Au2GaSb in #166
functional: PET-OMAD-S (machine-learned potential)
remark: doubtful: it relaxed to a cell whose proportions differ from the given one's by over 8%
enthalpy of formation: -0.1 eV/atom

CsGeFBr2 in #11
functional: PET-MAD-S 1.6+D3(BJ) (machine-learned potential)
enthalpy of formation: -1.8 eV/atom

LaVO4 in #88, starting from the C2/c structure
functional: LDA
enthalpy of formation: -3.3 eV/atom

In4PAsSb2 in #38
functional: r2SCAN
enthalpy of formation: -0.3 eV/atom

KAuS in #62
functional: HSE06
enthalpy of formation: -0.8 eV/atom

Hf2TaRu in P4/mmm
functional: rSCAN
enthalpy of formation: -0.4 eV/atom

HgF2 in Pnma
functional: PBEsol
enthalpy of formation: -1.4 eV/atom
observed: HgF2 (Fm-3m): formation enthalpy -422.58 kJ/mol, or -1.4599 eV/atom (298 K)

Sc4Al3N7 in #160
functional: HSE06
enthalpy of formation: -1.7 eV/atom

BeCd3Se4 in #215
functional: BEEF-vdW
enthalpy of formation: -0.6 eV/atom

K2Sn2TeSe5 in #1
functional: MACE-MPA-0 (machine-learned potential)
enthalpy of formation: -0.6 eV/atom

HfNiSi4 in #166
functional: PET-OMat-S (machine-learned potential)
enthalpy of formation: -0.4 eV/atom

CsNa2SbSe3S in #8
functional: SOGGA11
remark: doubtful: it includes the strain energy of another functional's geometry
enthalpy of formation: -0.6 eV/atom